formula & symmetry & functional & strongest infrared line wavenumber [cm⁻¹] & I$_{IR}$ of the strongest band [km/mol] & total IR intensity [km/mol] & highest infrared-active longitudinal optical mode frequency [cm⁻¹] \\
\hline
Tl$_{4}$V$_{2}$O$_{7}$ (thallium pyrovanadate) & P-3m1, No. 164 & DFT-r2SCAN & 804 & 7737 & 12064 & 902 \\
Mg6SeS5 & C2/m & DFT-r2SCAN & 228 & 1940 & 6598 & 393 \\